As7 Ca2 Pd12 [P-3] by r²SCAN => states at the Fermi level per eV per atom of its element (Ca 3d) 0.37, states at the Fermi level per eV per atom of its element (Pd 4d) 0.44, states at the Fermi level per eV per atom of its element (As 4s) 0.053, states at the Fermi level per eV per atom of its element (As 4p) 0.62
Hf1 In3 Na3 S8 [R-3m] by HSE => calculated least direct gap 2.51 eV, calculated band gap with spin-orbit coupling 2.37 eV, calculated least direct gap with spin-orbit coupling 2.43 eV
F7 Rb3 Rh1 [Cm] by r²SCAN => energy of formation -2.5 eV/atom
Sc5 Y1 [Cm] by r²SCAN => states at the Fermi level 0.86 per eV per atom
Cs1 H6 K1 O10 S1 Te1 [P2_1/c] by r²SCAN => elastic constant (C44) 15.6 GPa, elastic constant (C55) 18.2 GPa, elastic constant (C66) 15.2 GPa, elastic constant (C15) 0.7 GPa, elastic constant (C25) -4.8 GPa, elastic constant (C35) 1.3 GPa
As1 Ba2 Ca2 O1 Sb1 [I4mm] by r2SCAN+rVV10 => gap slope with pressure -57.9 meV/GPa, calculated gap slope with log volume 2.75 eV, calculated least direct gap slope with log volume 2.75 eV, hydrostatic bulk modulus 47.4 GPa
Cl5 K1 Mn1 Pb1 [C2/c] by r2SCAN+U+rVV10 => sizes of spin moments (with spin-orbit coupling, Mn) 4.33 μB
LiBaSbSe3 [Pbam] by r2SCAN+rVV10 => hole mass (along b) 1.2 m_e, hole mass (along a) 1.9 m_e, hole mass (along c) 36 m_e
YScS3 [Pnma] by r²SCAN => bulk modulus 81 GPa
C1 Ca2 Co2 Ge1 [Immm] by r²SCAN => mean Bader charge (Ca) 1.40 e, mean Bader charge (Co) -0.35 e, mean Bader charge (Ge) -0.69 e, mean Bader charge (C) -1.41 e
Au2InGeTe4 [I-4] by r2SCAN+rVV10 => volume 32 Å³/atom
Hf2Co3Si [P63/mmc] by r²SCAN => plasma frequency 3.25 eV, rms Fermi velocity 2.73 ×10⁵ m/s, resistivity times mean free path 13.9 ×10⁻¹⁶ Ω m², lowest plasma frequency 2.50 eV, highest plasma frequency 4.38 eV, resistivity times mean free path along best axis 8.07 ×10⁻¹⁶ Ω m²
Zr2VSi2 [P4/mbm] by r²SCAN => Curie Weiss temperature -180 K
Cs1 O5 Pa1 Sr2 [Immm] by r2SCAN shifted to the HSE06 gap => refractive index at 589 nm (along a) 1.85, refractive index at 589 nm (along b) 1.87, refractive index at 589 nm (along c) 1.92
Ni5Zn2GeB2 [P4/mbm] by r²SCAN => unscreened plasma energy of free electrons 3.91 eV, least unscreened plasma energy over polarisations 3.19 eV, lowest plasmon 15.60 eV, plasmonic quality −ε1/ε2 at 633 nm 0.29, sunlight absorbed by an opaque piece 40 %, daylight through a 10 nm film 32 %
Co4 Ga1 Ti3 [R-3m] by r²SCAN => absorption of a small sphere in water (400 to 700 nm) 7.3 μm²/μm³, absorption of a small sphere in water (700 to 1350 nm) 3.3 μm²/μm³